{"formula": "NOF", "sg": "P2₁2₁2₁, orthorhombic", "case": "under 1.5 GPa", "xc": "HSE06+D3(BJ)", "remark": "doubtful: the cells may differ in a second way, such as a distortion that only some of them made, so their differences needn't come from the stated change", "calculated energy band gap [eV]": 4.4}
{"formula": "ordered Ga₀.₇₅Al₀.₂₅P₀.₂₅As₀.₇₅", "sg": "Pmm2, orthorhombic", "case": "(001) in-plane biaxial strain of +1%", "xc": "HSE06", "calculated energy band gap [eV]": 1.8}